| formula | symmetry | system | functional | remark | result |
|---|---|---|---|---|---|
| rhombohedral Fe-Co-Ni compound FeCo₂Ni₂ | R3m | (11-20) surface, 4.9 Å film | LDA | - | work function 4.32 eV |
| cubic Ti-Ir-Cu-Al compound TiIrCuAl | F-43m | Cu_Al⁰ defect, 32-atom cell, from the pure elements | HSE06 | doubtful: it includes the strain energy of another functional's geometry | formation energy 1.83 eV |
| rhombohedral HfZr₃V₃N₇ (hafnium zirconium vanadium nitride) | R3m | - | PBEsol | - | formation energy -1.52 eV per atom |
| orthorhombic ordered Cd₀.₂₅Zn₀.₇₅O | Pmn2₁ | Ag_Cd defect, 1 in 4 | PBEsol | - | substitution energy 2.87 eV |
| alpha-cristobalite BeF2 | P41212 | (001) surface, 6.6 Å film | TPSS | - | calculated smallest direct gap 7.447 eV |
| hexagonal LaZnSi (lanthanum zinc silicide) | P6₃/mmc | - | LDA | doubtful: it includes the strain energy of another functional's geometry | formation energy -0.64 eV per atom |
| tetragonal Ir-Pt-Ga compound Ir₃PtGa₄ | P4/mmm | (110) surface, 6.2 Å film | HSE06 | - | calculated band gap 0.00 eV |
| Ir4Zn3Si | I4/mmm | - | PBEsol | - | density of states within about 0.4 eV of the Fermi level 0.316 states/eV per atom |
| C15 TiCo2 | Fd-3m | Hf substituting for Ti, 1 in 8 | r2SCAN | - | lattice constant a 6.607 Å; mean distance from the doped site to its 16 nearest neighbours 2.805 Å; change in volume per atom 1.338 % |
| hexagonal Mg-Au-Ga compound MgAu₂Ga | P6₃/mmc | (10-10) surface, 7.6 Å film | PBEsol | - | surface energy 1.31 J/m² |
| trigonal In₂GaAl₃As₆ (indium gallium aluminum arsenide) | P3m1 | Asᵢ⁰ defect, 36-atom cell, from the pure elements | HSE06 | doubtful: it includes the strain energy of another functional's geometry | formation energy 3.19 eV |
| Cu2HgSnSeS3 | Cm | - | r2SCAN | - | formation energy -0.37 eV per atom |
| ZrRhAs | Pnma | Cu substituting for Rh, 12.5% Cu | PBEsol | - | density of states within about 0.4 eV of the Fermi level 0.396 states/eV per atom |
| cubic Rh-Co compound RhCo₂ | Fd-3m | v_Co⁰ defect, 24-atom cell | PBEsol+DMFT | - | largest lasting moment of a d shell in the paramagnet 1.010 μB; largest instantaneous moment of a d shell 1.712 μB |
| tetragonal Ru-Pt compound Ru₃Pt₅ | P4/mmm | (110) surface, 7.7 Å film | r2SCAN | - | work function 5.44 eV |
| ZrNbMn4 | F-43m | - | PBEsol+DMFT | - | largest lasting moment of a d shell in the paramagnet 0.790 μB; largest instantaneous moment of a d shell 2.163 μB |